DFT results

Q: What does HISS give for CsRb2NbSe3Te (space group Cm)?
A: The calculated E_gap is 2.93 eV.

Task: estimate the HSEsol result for NbAgCo4 (space group F-43m) (remark: doubtful; without LO-TO splitting).
Answer: ω_max(Γ) 389 1/cm

Task: estimate the r²SCAN-L result for the Sc-Cd compound Sc2Cd (space group P63/mmc).
Answer: atomic volume 22.7 Å³/atom

Q: What does DFT (PBEsol) give for YInO3 (space group Pnma) (-1.5% biaxial strain in the (001) plane)?
A: The ΔE vs. the undeformed cell is 4.833 meV/atom and the average in-plane stress (tensile positive) is -4.084 GPa.

Q: What does hybrid DFT (HSE06) give for BaAuCd3 (space group I4mm)?
A: The DOS within ~0.2 eV of EF is 0.521 states/eV per atom.

Task: estimate the N12 result for kotulskite (PdTe) (space group P63/mmc) (+1% biaxial strain in the (0001) plane).
Answer: DOS within ~0.2 eV of EF 0.512 states/eV per atom, average Fermi velocity 5.883 10⁵ m/s, ΔE vs. the undeformed cell 2.076 meV/atom and average in-plane stress (tensile positive) 1.728 GPa

Task: estimate the TM result for Mg2CdZnS4 (space group P-4m2).
Answer: atomic volume 22.3 Å³/atom

Q: What does vdW-DF3-opt2 give for the Pt-Cu compound PtCu2 (space group C2/m)?
A: The atomic volume is 12.9 Å³/atom.

Task: estimate the BEEF-vdW result for the Y-Ru-In compound Y3Ru2In (space group P4/mmm).
Answer: elastic stiffness c33 92.74 GPa, elastic stiffness c44 40.39 GPa, Voigt-Reuss-Hill Poisson ratio ν_VRH 0.306, longitudinal wave velocity of the polycrystalline aggregate 4.256 km/s, transverse sound velocity vt of the polycrystalline aggregate 2.252 km/s and Debye temperature (elastic) 266.0 K

Q: What does HSE12 give for Mg2CaBN3 (space group P63/mmc)?
A: The atomic volume is 14.3 Å³/atom.

Q: What does r²SCAN+D3(BJ) give for the indium aluminum selenide InAlSe3 (space group C2/m) (under 1.5 GPa pressure)?
A: The atomic volume is 25.3 Å³/atom.

Task: estimate the DFT (r2SCAN) result for δ′-dititanium nitride (remark: without LO-TO splitting).
Answer: ω_max(Γ) 634 1/cm

Q: What does WC give for the Ni-Au-In compound NiAuIn (space group Imma)?
A: The DOS within ~0.2 eV of EF is 0.467 states/eV per atom.

Task: estimate the DFT (r2SCAN) result for the lead tin selenide Pb3SnSe4 (space group R-3m).
Answer: formation energy -0.61 eV/atom

Q: What does OFR2 give for the magnesium lanthanum copper phosphide MgLaCuP2 (space group P3m1) (-2.4% equibiaxial strain in (11-20), other strain components zero)?
A: The ΔE vs. the undeformed cell is 15.33 meV/atom and the average in-plane stress (tensile positive) is -5.234 GPa.

Task: estimate the PET-MAD-S 1.6 (machine-learned potential) result for HgZn4STe4 (space group R3m) (+1% uniaxial strain along [1-100]).
Answer: lowest q = 0 optical phonon frequency ν_opt (minus sign if imaginary) 21.84 1/cm

Q: What does MACE-MPA-0 (machine-learned potential) give for MgGa2HfO6 (space group R3) (+2.4% uniaxial strain along [11-20])?
A: The ΔE vs. the undeformed cell is 3.902 meV/atom and the applied uniaxial stress (σ > 0 for tension) is 4.835 GPa.

Q: What does PET-OMat-S (machine-learned potential) give for Gd2Ni2GeSi (space group P-6m2)?
A: The lowest q = 0 optical phonon frequency ν_opt (minus sign if imaginary) is 44.18 1/cm.

Task: estimate the hybrid DFT (HSE06) result for the Sc-Ti compound ScTi5 (space group P-62m) (fixed ScZr5 cell) (remark: without LO-TO splitting).
Answer: ω_max(Γ) 217 1/cm

Task: estimate the DFT (PBEsol) result for Hf3Ge3N8 (space group R-3m) (+1.5% (11-20) biaxial strain) (remark: without LO-TO splitting).
Answer: ω_max(Γ) 825 1/cm

Q: What does DFT (r2SCAN) give for Al2B4N5As (space group R3)?
A: The Debye temperature (elastic) is 940.0 K.

Task: estimate the DFT (PBEsol) result for the Sr-Lu-Pt-Ga compound SrLuPt2Ga2 (space group P-3m1) (remark: without LO-TO splitting).
Answer: ω_max(Γ) 206 1/cm

Experiment gives SnO2 (phase not stated) a band gap of 3.6 eV (bulk, approximate).
Task: estimate the hybrid DFT (HSE06) result for tin dioxide (SnO2) (space group P21) (remark: doubtful: this method may have relaxed the cell to another structure than the given one).
Answer: calculated E_gap 4.00 eV

Q: What does SevenNet-0+D3(BJ) (machine-learned potential) give for B3 beryllium telluride?
A: The atomic volume is 21.8 Å³/atom.